Zn at the Cu Σ3 (111)[11̄0] symmetric tilt GB (fcc), most energetically favourable site, 1 impurity atom per 0.66 nm² | r2SCAN meta-GGA | shortest Zn-Cu distance from the solute: 2.54 Å | Bader charge of the Zn solute: 0.24 e | Voronoi volume of the Zn solute: 11.6 Å³
zinc at the coincidence interface of copper (111) with silicon-terminated 3C-SiC(111), lowest-energy site, one solute atom per 0.72 nm², 13:9 surface unit cell match, twist angle 13.9°, SiC strain -1.4% and -1.4% | r2SCAN meta-GGA (remark: an idealized interface, with no sites tried inside the SiC) | shortest Zn-Cu distance from the solute: 2.52 Å | Bader charge of the Zn solute: 0.24 e | Voronoi volume of the Zn solute: 11.8 Å³